Simulation summary

Q: What does r2SCAN give for a (202̄5)-oriented surface of Pb₄Hf₃TeO₁₃ (R3m, no. 160)?
A: The surface energy is 1.03 J/m2.

Q: What does r2SCAN give for a (001)-oriented surface of Rb₂Zn₃S₄ (Ibam, no. 72) (remark: may be polar)?
A: The surface energy is 1.08 J/m2.

Q: What does r2SCAN give for a (101̄3)-oriented surface of Fe₃Pt (P6₃/mmc, no. 194) (remark: perhaps lowered by a distortion)?
A: The surface energy is 1.92 J/m2.

Task: estimate the r2SCAN result for a (100)-oriented surface of Ag₄(SO₄)Te (P2₁3, no. 198).
Answer: surface energy 0.32 J/m2

Q: What does r2SCAN give for a (101)-oriented surface of Ti₃Nb₂Mo (P2₁/m, no. 11)?
A: The surface energy is 2.16 J/m2.

Q: What does r2SCAN give for the (11-20) surface of LiSc3Rh4 (R-3m)?
A: The surface energy is 1.76 J/m2.

Q: What does r2SCAN give for a (111)-oriented surface of Fe₈Si (I4/mmm, no. 139)?
A: The surface energy is 2.43 J/m2.

Q: What does r2SCAN give for a (210)-oriented surface of Cr3Si-type Ti₃Pt?
A: The surface energy is 2.20 J/m2.

Task: estimate the r2SCAN result for a (43̄1̄1)-oriented surface of Sr₆CaSn(BO₃)₆ (R3̄, no. 148) (remark: may be polar).
Answer: surface energy 1.10 J/m2

Task: estimate the r2SCAN result for a (201̄)-oriented surface of Fe₃Al₈ (C2/c, no. 15).
Answer: surface energy 1.70 J/m2

Q: What does r2SCAN give for a (102)-oriented surface of Sc₂S₃ (Fddd, no. 70)?
A: The surface energy is 0.68 J/m2.

Q: What does r2SCAN+rVV10 give for the (11-20) surface of SnSeS (P3m1)?
A: The surface energy is 0.60 J/m2.

Q: What does r2SCAN+rVV10 give for a (100)-oriented surface of BiInS₂ (P2₁/m, no. 11)?
A: The surface energy is 0.38 J/m2.

Task: estimate the r2SCAN result for a (110)-oriented surface of Ru₃Si₇ (Im3̄m, no. 229).
Answer: surface energy 1.51 J/m2

Q: What does r2SCAN give for the (100) surface of Cu6TaNbTe8 (P-4m2)?
A: The surface energy is 0.54 J/m2.

Task: estimate the r2SCAN result for a (112̄0)-oriented surface of langasite-type Ba₃Ga₃TaSi₂O₁₄ (remark: may be polar).
Answer: surface energy 1.38 J/m2

Q: What does r2SCAN give for the (10-1) surface of K5Na3Ta5Nb3O24 (P1)?
A: The surface energy is 1.20 J/m2.

Task: estimate the r2SCAN result for a (001)-oriented surface of VFe₂AlB₄ (Pmmm, no. 47).
Answer: surface energy 2.24 J/m2

Q: What does r2SCAN give for the (401) surface of ZrFe3Si2 (C2/m)?
A: The surface energy is 2.00 J/m2.

Q: What does r2SCAN give for a (111)-oriented surface of Ba₆CeO₈ (Fm3̄m, no. 225)?
A: The surface energy is 0.67 J/m2.

Task: estimate the r2SCAN result for a (101̄)-oriented surface of CaLaMgTaO₆ (Pc, no. 7).
Answer: surface energy 1.44 J/m2

Task: estimate the r2SCAN+rVV10 result for a (101̄4)-oriented surface of In₂SeS (P3m1, no. 156) (remark: perhaps lowered by a distortion).
Answer: surface energy 0.25 J/m2

Task: estimate the r2SCAN+rVV10 result for a (112̄3)-oriented surface of Sc₃AlO₆ (R3̄, no. 148).
Answer: surface energy 1.74 J/m2

Q: What does PBEsol give for a (011̄2)-oriented surface of Sc₂CoCuSn₂ (P3m1, no. 156) (nonmagnetic calculation)?
A: The surface energy is 1.30 J/m2.

Q: What does r2SCAN give for a (112̄0)-oriented surface of Lu₂Co₁₂P₇ (P6̄, no. 174)?
A: The surface energy is 2.23 J/m2.

Task: estimate the r2SCAN+rVV10 result for a (110)-oriented surface of CdZnSn₂As₄ (I4̄, no. 82).
Answer: surface energy 0.73 J/m2

Q: What does r2SCAN give for the (212) surface of Hf7N8 (P-1)?
A: The surface energy is 1.57 J/m2.

Task: estimate the r2SCAN result for the (041) surface of LaCoNi4 (Cmmm).
Answer: surface energy 1.80 J/m2

Task: estimate the PBEsol result for a (131)-oriented surface of V₃Cr₂B₆ (Cmmm, no. 65) (nonmagnetic calculation).
Answer: surface energy 3.16 J/m2

Task: estimate the r2SCAN+U result for a (113)-oriented surface of Sr₄Mn₃O₁₀ (Cmce, no. 64).
Answer: surface energy 1.05 J/m2

Q: What does r2SCAN give for the (100) surface of KAgHfTe3 (P21/m)?
A: The surface energy is 0.29 J/m2.

Task: estimate the r2SCAN result for a (112)-oriented surface of LiPrSb (P4/nmm, no. 129).
Answer: surface energy 0.83 J/m2